DFT results

## monoclinic RbSbBr6 (space group C2/c)
r2SCAN+rVV10 results
average volume per atom: 32 Å³/atom

## tetragonal V5B2S (space group I4/mcm)
r²SCAN results
elastic constant C11: 531 GPa
elastic constant C12: 112 GPa
elastic constant C13: 130 GPa
elastic constant C33: 454 GPa
elastic constant C44: 199 GPa
elastic constant C66: 177 GPa

## Sc5Pd2 (space group Ibam)
r²SCAN results
avg. Bader vol. (Sc): 13.8 Å³
avg. Bader vol. (Pd): 38.8 Å³

## orthorhombic K3Pd2O4 (space group Cmcm)
HSE results
calculated band gap Eg: 0.7 eV

## monoclinic Ce5ThN6 (space group C2/m)
HSE results
max abs(m) in Ce atomic spheres: 0.90 Bohr magnetons

## orthorhombic GdCrS3 (space group Pnma)
r²SCAN results
me* along b: 0.40 m₀
conduction-band effective mass along a: 0.63 m₀
me*[001]: 0.80 m₀

## monoclinic LaUSe4 (space group C2/m)
r2SCAN+rVV10 results
DOS effective mass m*_DOS (holes): 5.2 m₀
VB effective density of states at 300 K: 3e+20 cm⁻³
E(VB) − E(VB−1) in the spin channel of the valence-band maximum: 0.02 eV

## orthorhombic CuGeO3 (space group Pmma)
r2SCAN+U results
Néel temperature: 16 K
mean-field ordering temperature: 52 K
TCW: -73 K
magnon energy bandwidth: 23 meV
max. magnon speed: 7.5 km/s
lowest spin-wave speed c_min: 3.3 km/s

## rhombohedral SrRhIr2Ga4 (space group R-3m)
r²SCAN results
shortest Rh–Ga distance: 2.53 angstrom
shortest Ir–Ga distance: 2.55 angstrom
shortest Sr–Ga distance: 3.19 angstrom

## cubic HfFeRuSi (space group F-43m)
HSE results
calculated Eg^dir: 1.59 eV
calculated fundamental gap including spin–orbit effects: 1.53 eV
calculated Eg^dir (with SOC): 1.56 eV

## trigonal Cs3Ag2InF9 (space group P-3m1)
r²SCAN results
shortest In–F distance: 2.09 angstrom
shortest Ag–F distance: 2.25 angstrom
shortest Cs–F distance: 3.08 angstrom

## rhombohedral AgSn3Se6 (space group R3)
r2SCAN+rVV10 results
width of the hyperbolic region: 0.11 eV
average interband ε₂ between 800 and 2500 nm: 6.8